Calculated properties

* near-interface Ga vacancy in a pseudomorphic Al0.25Ga0.75N/GaN(0001) heterostructure, 4.2 Å into the Al0.25Ga0.75N from interface 1, the Ga face, (0001), of GaN against Al0.25Ga0.75N: HISS (remark: one site in one model; a metastable level in HSE06; the defect moves or rebonds away from this site; the same calculation in HSE06 missed its lab check) transition level above valence band of GaN (+3/+2) 1.39 eV